Simulation summary

formula, space group, method, remark, mixing enthalpy with respect to Imm2 NaNO₂ and Imm2 NaPO₂ [meV per atom]
orthorhombic Na₃PN₂O₆, "Imm2, No. 44", DFT-LDA, doubtful: it includes the strain energy of another functional's geometry, 8.275